First-principles data

| crystal | symmetry | functional | result |
|---|---|---|---|
| tetragonal Ca4ReN5 | I4 | r²SCAN shifted to the HSE06 gap | static refractive index n(0) 2.68; high-frequency dielectric constant 7.18; refractive index at 589 nm 3.04; Δn(λ → ∞) 0.399; birefringence at 589 nm 0.693; direct absorption onset at α = 1 μm⁻¹ 2.58 eV |
| orthorhombic RhF4 | Cmmm | r²SCAN+rVV10 shifted to the HSE06 gap | static refractive index n(0) 1.94; high-frequency dielectric constant 3.76; refractive index at 589 nm 2.10; Δn(λ → ∞) 0.443; birefringence at 589 nm 0.485; direct absorption onset at α = 1 μm⁻¹ 2.46 eV |
| orthorhombic BiCl3 | Pnma | r²SCAN+rVV10 shifted to the HSE06 gap | static refractive index n(0) 2.19; high-frequency dielectric constant 4.81; refractive index at 589 nm 2.28; Δn(λ → ∞) 0.073; birefringence at 589 nm 0.087; Abbe number (νd) 18 |
| CuAsTe3 | Cmc21 | r²SCAN+rVV10 shifted to the HSE06 gap | static refractive index n(0) 5.31; high-frequency dielectric constant 28.2; refractive index at 589 nm 4.81; Δn(λ → ∞) 0.770; birefringence at 589 nm 0.554; direct absorption onset at α = 1 μm⁻¹ 0.56 eV |
| spinel MgIn2Se4 | - | r²SCAN+rVV10 shifted to the HSE06 gap | static refractive index n(0) 2.63; high-frequency dielectric constant 6.91; refractive index at 589 nm 2.91; direct absorption onset at α = 1 μm⁻¹ 2.26 eV; calculated offset of the absorption onset above the band gap 0.43 eV; direct absorption onset at α = 10 μm⁻¹ 3.21 eV |
| RaYF5 | C2/c | r²SCAN shifted to the HSE06 gap | static refractive index n(0) 1.55; high-frequency dielectric constant 2.41; refractive index at 589 nm 1.56; Δn(λ → ∞) 0.014; birefringence at 589 nm 0.015; Abbe number (νd) 98 |
| rhombohedral LiHg2IO6 | R-3 | r²SCAN shifted to the HSE06 gap | static refractive index n(0) 2.12; high-frequency dielectric constant 4.49; refractive index at 589 nm 2.20; Δn(λ → ∞) 0.098; birefringence at 589 nm 0.115; direct absorption onset at α = 1 μm⁻¹ 3.25 eV |
| trigonal EuFeTeO6 | P-31c | r²SCAN+U shifted to the HSE06 gap | static refractive index n(0) 2.09; high-frequency dielectric constant 4.38; refractive index at 589 nm 2.36; Δn(λ → ∞) 0.163; birefringence at 589 nm 0.337; direct absorption onset at α = 1 μm⁻¹ 2.50 eV |
| monoclinic CsRbSnSe2S | C2/m | r²SCAN+rVV10 shifted to the HSE06 gap | static refractive index n(0) 2.04; high-frequency dielectric constant 4.17; refractive index at 589 nm 2.15; Δn(λ → ∞) 0.179; birefringence at 589 nm 0.222; Abbe number (νd) 13 |
| rhombohedral Na6OCl4 | R-3c | r²SCAN shifted to the HSE06 gap | static refractive index n(0) 1.57; high-frequency dielectric constant 2.48; refractive index at 589 nm 1.60; Δn(λ → ∞) 0.009; birefringence at 589 nm 0.012; Abbe number (νd) 33 |
| cubic GaPaF6 | Fm-3m | r²SCAN shifted to the HSE06 gap | static refractive index n(0) 1.47; high-frequency dielectric constant 2.17; refractive index at 589 nm 1.50; Abbe number (νd) 28; direct absorption onset at α = 1 μm⁻¹ 5.24 eV; calculated offset of the absorption onset above the band gap 1.46 eV |
| orthorhombic Ca2HfS4 | Pbam | r²SCAN shifted to the HSE06 gap | static refractive index n(0) 2.40; high-frequency dielectric constant 5.78; refractive index at 589 nm 2.56; Δn(λ → ∞) 0.083; birefringence at 589 nm 0.136; direct absorption onset at α = 1 μm⁻¹ 2.80 eV |
| trigonal LiAgPtCl6 | P-31c | r²SCAN shifted to the HSE06 gap | static refractive index n(0) 2.25; high-frequency dielectric constant 5.05; refractive index at 589 nm 2.52; Δn(λ → ∞) 0.028; birefringence at 589 nm 0.066; direct absorption onset at α = 1 μm⁻¹ 2.65 eV |
| C9H6O8Pb2 | P-1 | r²SCAN+rVV10 shifted to the HSE06 gap | static refractive index n(0) 1.92; high-frequency dielectric constant 3.67; refractive index at 589 nm 1.97; Δn(λ → ∞) 0.256; birefringence at 589 nm 0.286; Abbe number (νd) 23 |
| orthorhombic Cs2NaAlSb2 | Ibam | r²SCAN+rVV10 shifted to the HSE06 gap | static refractive index n(0) 2.68; high-frequency dielectric constant 7.17; refractive index at 589 nm 3.33; Δn(λ → ∞) 0.192; birefringence at 589 nm 0.488; direct absorption onset at α = 1 μm⁻¹ 1.98 eV |
| rhombohedral Na3Tm3ZrS8 | R-3m | r²SCAN shifted to the HSE06 gap | static refractive index n(0) 2.29; high-frequency dielectric constant 5.22; refractive index at 589 nm 2.43; Δn(λ → ∞) 0.171; birefringence at 589 nm 0.227; Abbe number (νd) 11 |